DFT results

We ran r2SCAN on HSE06 geometries on a substitutional Pd impurity at the Zr site in monoclinic ZrO2 (charge +2, spin 1, about C1 symmetry, nucleus: O with 3 Zr at 2.06 to 2.14 Å, 4.75 Å from the atom with the most spin) (remark: a lower, rearranged state exists; the sign means little, as η is near 1) and found that its ¹⁷O quadrupole coupling constant is -0.82 MHz.
We ran RPBE//rev-vdW-DF2 on the reaction Si2H6* → SiH3SiH2* + H* on Mo(110) precovered with 3.6 Br per nm² (1.12 nm² cell) (remark: an adsorbate has partly split; it may split as it lands; a reactant or product has no intact minimum; further bonds break past the saddle) and found that its activation energy from the adsorbed reactant is 0.05 eV.
When the reaction Ti(N(CH3)2)2Cl2* + Si* → Ti(N(CH3)2)2Cl* + SiCl* on Si/Ti-terminated C54-TiSi2(131) (axes a < b < c) is calculated with optB88-vdW//rev-vdW-DF2 (remark: the same calculation in rev-vdW-DF2 missed its lab check; the saddle has no imaginary mode on a rigid slab; the barrier may be too low, as DFT didn't follow the whole path), the reaction barrier referenced to the separately adsorbed reactants is 1.33 eV.
We ran r2SCAN on an In atom (with a share of the trapped electrons; neighbours O at 2.11, 2.18, 2.22 and 2.47 Å; nearest metal Ga at 2.68 Å; 3.66 Å from the defect) at interstitial H (charge -1; as a hydroxyl; nearest metals Ga at 2.2 Å, Ga at 2.3 Å, Ga at 2.3 Å, Ga at 2.6 Å and Ga at 2.7 Å) in amorphous In-Ga oxide (In:Ga = 1:5) (remark: such values missed their lab check, which had only other elements; a learned potential made the glass; metals trap two of the electrons, and in HSE06 such forms are almost never as stable as charge +1; includes a lasting rearrangement of the glass) and found that its ¹¹⁵In quadrupolar coupling constant C_Q is -273 MHz and its electric-field-gradient (EFG) asymmetry η is 0.64.
We ran r2SCAN on an In atom (bonded to 5 O; 3.03 Å from the defect) at an O vacancy holding one H (charge +1; as H on metal; the missing O was bonded to 1 In and 2 Zn; nearest metals Zn at 1.7 Å, Zn at 1.7 Å, Zn at 2.8 Å, In at 3.0 Å and In at 3.3 Å) in amorphous In-Ga-Zn oxide (In:Ga:Zn = 1:1:4) (remark: not checked against measurements; a learned potential made the glass; includes a lasting rearrangement of the glass; without the cell's charged background, about 0.2 eV higher per unit of positive charge; with the core hole its sign may differ) and found that its In 1s BE shift (initial state only) vs. mean In BE of the defect-free film is -0.42 eV and its initial-state contribution to the In 1s binding energy shift, referenced to the same atom with no defect present is -0.61 eV.
When the gas-phase dissociative ionization e⁻ + Hf(NMe2)3(OSiH3) → Hf(NMe2)3⁺ + SiH3O + 2 e⁻ is calculated with ωB97M-V//ωB97X-D3(BJ) (remark: not checked against measurements), the thermochemical threshold Eth(0 K) is 11.44 eV.
When the band of the Ge-H stretch of GeH bonded to three Ge (4 modes per cell) at the reacting site after the step Ge-H* + Hf(NMe2)4 → Ge-Hf(NMe2)3* + HNMe2 on Ge(111):H with one H on every atop site (slab model with a cell area of 1.2 nm²) is calculated with r2SCAN+rVV10 (remark: the product may have lower forms), the harmonic vibrational frequency of the band's lowest mode is 2007 cm-1 and the ν̃_harm of the band's highest-wavenumber component is 2029 cm-1.
When the ligand transfer F* + CH3OH → OCH3* + HF, which hands OCH3 to a top Si atom (originally bonded to 3 O and 1 F) on α-cristobalite SiO2(101) with 4.9 F per nm² (1.63 nm² cell) is calculated with r2SCAN+rVV10, the bond length of the newly formed O–Si bond in the product state is 1.60 angstrom.
We ran r2SCAN+rVV10//rev-vdW-DF2 on dissociation of adsorbed Ir(acac)(CO)2 into adsorbed Ir(acac)(CO) and CO on Ir(111) holding 23.0 B adatoms per nm² (1.61 nm² cell, acac: acetylacetonate) (remark: the same calculation in rev-vdW-DF2 missed its lab check on clean surfaces' barriers; the layer has a lower arrangement that the search missed; the barrier may be far too high, as the path may not begin at the reactant's lowest pose; the surface itself rearranges; the search may have missed a lower arrangement of the layer; it binds differently on the clean surface) and found that its transition-state energy relative to that on the clean surface, both referenced to the gas phase is 1.19 eV.
When Al(Me-amd)Cl2 adsorption on the Al/Rh-terminated (110) surface of RhAl (Me-amd: N,N'-dimethylacetamidinate) is calculated with detailed balance with unit sticking on rev-vdW-DF2 (remark: this method missed its lab check on binding energies), the log₁₀ of the desorption rate coefficient in s⁻¹ at 200 °C is 1.6.
We ran LAK on r2SCAN geometries on bulk GaSb (F-43m) in which 3.12% of the gallium sites are occupied by germanium (impurity density 5.5×10²⁰ cm⁻³) (periodic dopant array, charge state q = 0, cell fixed to the undoped r2SCAN+rVV10 lattice, no SOC) (remark: not checked against measurements; the sampled k-points may miss some valleys) and found that its height of the Fermi level above the conduction band bottom in the undoped crystal with the same free-electron density and a uniform neutralising background is 0.462 eV.
When Cu substituting for Ni at the coincidence interface of Si-terminated NiSi2(111) with Ti-terminated TiN(111) (substituting on the most open Ni site, one solute atom per 0.88 nm², matched at 7:12 surface cells, rotated by 10.9°, TiN strained by -2.8% and -2.8%) is calculated with r2SCAN (remark: not checked against measurements; an idealized interface, with no sites tried inside the TiN), the segregation energy E_seg (zero: solute substituting in bulk NiSi2, negative: bound) is -0.69 eV.